DFT results

single ruthenium adatom on Cu(111) whose surface layer is a quarter Al by PBEsol (remark: not checked against measurements; functionals disagree on its spin; the added element's arrangement is assumed) → hopping barrier along the easiest diffusion direction 0.150 eV
single copper adatom on Mo(110) whose surface layer is a quarter Mn by r²SCAN+rVV10 (remark: not checked against measurements; the added element's arrangement is assumed) → hopping barrier along the easiest diffusion direction 0.369 eV
a single Cu adatom on two layers of pseudomorphic Re on Ru(0001) by PBEsol (remark: not checked against measurements; the added element's arrangement is assumed) → hopping barrier along the easiest diffusion direction 0.156 eV
a single Mo adatom on Ta(110) with Pt in a quarter of its top layer by r²SCAN+rVV10 (remark: not checked against measurements; the added element's arrangement is assumed) → hopping barrier along the easiest diffusion direction 1.476 eV, activation barrier for atomic exchange between the adatom and the surface layer 1.306 eV
a single Ru adatom on two layers of pseudomorphic Ta on W(110) by r²SCAN+rVV10 (remark: not checked against measurements; the added element's arrangement is assumed) → hopping barrier along the easiest diffusion direction 0.622 eV